Compound & Space group & Method & Result \\
\hline
tetragonal Ca2Si8PoO20 & I422, No. 97 & r²SCAN & energy above the convex hull 16 meV per atom; cohesive energy per atom 6.14 eV per atom; density 3.41 g/cm3; E_form (SOC) -2.873 eV per atom \\
Ba5Sm8Mn4O21 & I4/m & r2SCAN+U & mean Bader effective charge Q_B of Ba 1.53 e; mean Bader effective charge Q_B of Sm 2.12 e; mean Bader effective charge Q_B of Mn 1.41 e; mean Bader effective charge Q_B of O -1.44 e \\
monoclinic TiTaO4 & P2_1/c, No. 14 & r2SCAN+U & C46 -55.9 GPa \\
tetragonal La2Pt3Al4Si & P-4m2, No. 115 & r²SCAN & interband part of Im ε(ω) at a photon energy of 3 eV 10; interband part of Im ε(ω) at a photon energy of 5 eV 8.2 \\